Calculated properties

| Formula | Space group | System | Method | Remark | Defect formation energy [eV] |
|---|---|---|---|---|---|
| orthorhombic GeSi₂N₄ | Imma, #74 | neutral Ge vacancy, 56-site supercell, all Δμ = 0 relative to the elemental phases | DFT-LDA | doubtful: it includes the strain energy of another functional's geometry | 7.7 |
| monoclinic Ni₃IrSi₄ | Pm, #6 | neutral Si-on-Ni antisite defect (site 1 of 3), 32-site supercell, all Δμ = 0 relative to the elemental phases | DFT (PBEsol) | - | 2.2 |
| rhombohedral MnS | R3̄m, #166 | neutral B interstitial defect, manganese-rich, 28 atoms/cell | RPBE | doubtful: it includes the strain energy of another functional's geometry | 3.7 |
| B2 CoAl | Pm-3m | neutral O interstitial, 32-atom cell, Al-rich | DFT (PBEsol) | doubtful | 0.0 |